DFT results

When the (010) AlCu2GaO4 surface (C2/m, No. 12) (7.4 Å thick film) is calculated with PBE, the electron affinity is 3.88 eV.
When the (010) GaInN2 surface (Cm, No. 8) (6.8 Å thick film) is calculated with r2SCAN, the electron affinity is 4.58 eV.
We ran r2SCAN on neutral v_Se in a sheet of SSeW (supercell size: 36 atoms) (remark: doubtful) and found that its electron affinity is 4.62 eV.
We ran PBE on a two-dimensional crystal of Se7TeW4 (remark: doubtful) and found that its electron affinity is 3.32 eV.
We ran HSE06@PBE on the (110) GeTe4Zr surface (Cmc2_1, No. 36) (11.5 Å thick film) and found that its electron affinity is 3.86 eV.
We ran HSE06@PBE on a sheet of In5GaSe6 (Cm) (2 layers) (remark: doubtful) and found that its electron affinity is 4.27 eV.
We ran HSE06@PBE on a two-dimensional crystal of 3R-molybdenum(IV) sulfide (R3m, No. 160) (2L) (remark: doubtful) and found that its electron affinity is 3.77 eV. Experiment gives MoS2 (P63/mmc) an electron affinity of 4 eV.
When the (10-10) wurtzite aluminum monophosphide surface (P6_3mc, No. 186) (10.1 Å thick film) is calculated with LAK, the electron affinity is 3.63 eV.